PBEsol run on a (001) superlattice of rutile TiO2 and GeO2, 1 and 1 cation planes in turn, stress-free, space group Cmmm (remark: not checked against measurements) finished: lowest Γ-point optical phonon frequency (12-atom cell, no LO-TO splitting) = 96 cm⁻¹, highest Γ-point optical phonon frequency (12-atom cell, without LO-TO splitting) = 798 cm⁻¹
harmonic transition-state theory on rev-vdW-DF2 run on CH2NH* dissociation to CHNH* + H* on Si-terminated IrSi(011) (cell axes ordered b < a < c) (remark: this method missed its lab check on barriers) finished: log10 of the forward rate coefficient in s⁻¹ at 200 °C = 10.2, log10 of the forward rate coefficient in s⁻¹ at 300 °C = 10.7, log10 of the forward rate coefficient in s⁻¹ at 400 °C = 11.1, log10(k_rev/s⁻¹) at 300 °C, per site at unit coverages = 7.5, common logarithm of the reaction probability per molecule striking the surface from the gas at 300 °C = 0.0
LDA run on HfO2 (polar orthorhombic Pca2₁) doped with Al on 6.25% of the cation sublattice and charge-balanced by vacancies on 1.56% of O sites, (001) film, εxx = εyy = +1%, single SQS cell (Hf30Al2O63) (remark: not checked against measurements) finished: lattice constant a = 5.218 Å, b = 5.008 Å, lattice constant c = 4.957 Å
r²SCAN run on rock-salt LuS in Fm-3m, r2SCAN structure finished: ρ₀λ product (constant mean free path approximation) = 9.34 ×10⁻¹⁶ Ω m²
HSE06 on r2SCAN geometries run on amorphous InGaZnO4 of low density (5.53 g/cm³), Ga atom (bonded to 4 O at 1.82 to 1.88 Å), defect-free, quenched sample 4 (remark: such values missed their lab check; a learned potential made the glass) finished: gallium-71 quadrupolar coupling C_Q = 26.4 MHz
ωB97M-V//r2SCAN+rVV10 run on F-covered monoclinic HfO2(-111), 18.3 F atoms/nm², reaction HfCl2* + F* + SiCl4(g) → HfCl3* + SiFCl3(g) at a top Hf atom (originally bonded to already come out onto the surface, 6.3 Å from its site, and has 6 F), with surface reconstruction, 1.31 nm² surface cell (remark: not checked against measurements; the surface has many rebuilt forms, and lower ones may exist; the surface is metastable, as it has a lower form) finished: reaction energy of the ligand's uptake = -0.28 eV
BEEF-vdW on rescaled rev-vdW-DF2 geometries run on Ge in place of one Al atom in the top plane of the Al/Sc-terminated Al3Sc(111) surface (remark: the same calculation in rev-vdW-DF2 missed its lab check on pure metals) finished: Ge_Al defect formation energy with chemical potentials from solid Ge and solid Al = -0.49 eV, energy of segregation from the corresponding site 4.9 Å deep to this site (negative if favorable) = -0.60 eV
ωB97M-V//ωB97X-D3(BJ) run on the gas-phase dissociative electron attachment e⁻ + AlHCl2 → AlHCl + Cl⁻ (remark: not checked against measurements) finished: thermochemical threshold at 0 K = 1.53 eV
r²SCAN run on indium-doped tetragonal ZrO2 (space group P42/nmc) with In on 6.25% of its cation sites and compensating vacancies on 1.56% of its O sites, in-plane lattice fixed to the polar phase's (111) plane at +2% biaxial strain, most stable orientation of this phase, one Zr30In2O63 special quasirandom structure (remark: not checked against measurements; the tetragonal cell is distorted, and is tetragonal only on average) finished: computed band-gap energy (counting any defect levels) = 4.02 eV
r²SCAN run on Si in Fd-3m, cleavage along a (111) plane doped with Ge at Si sites, Ge areal density 1.95 nm⁻², i.e. 1 per 4 in-plane primitive cells, uncharged cell, interlayer spacing 2.36 Å at the cut (remark: on a k-mesh that may miss the band edges) finished: computed energy gap Eg with the separation across the cleavage plane rigidly increased by 0.25 Å = 0.78 eV, computed energy gap Eg with the separation across the cleavage plane rigidly increased by 0.45 Å = 0.74 eV, computed energy gap Eg with the separation across the cleavage plane rigidly increased by 0.6 Å = 0.66 eV, computed energy gap Eg with the separation across the cleavage plane rigidly increased by 0.65 Å = 0.63 eV, computed energy gap Eg with the separation across the cleavage plane rigidly increased by 0.9 Å = 0.45 eV, computed energy gap Eg with the separation across the cleavage plane rigidly increased by 1.4 Å = 0.15 eV
r2SCAN on HSE06 geometries run on alpha-quartz SiO2 in P3221, Cu on Si's site, charge 0, spin 3/2, about C2 symmetry, nucleus: Si with 4 O at 1.61 Å, 5.84 Å from the atom with the most spin, mean of 2 alike (remark: the isotropic part lacks core polarization) finished: A_iso(²⁹Si) = -0.57 MHz, silicon-29 dipolar hyperfine coupling constant (A∥ − A_iso)/2 = -0.17 MHz
LC-ωPBE-D3(BJ)/SMD//B3LYP-D4 run on the aqueous reaction HF + SiBr(SiH3)3 → HBr + SiF(SiH3)3, undissociated molecules at 1 mol/L in pure water, no explicit solvent (remark: checked against only a few measurements; the continuum hydrates HF too weakly) finished: reaction Gibbs energy ΔrG at 25 °C = -0.6 kJ mol⁻¹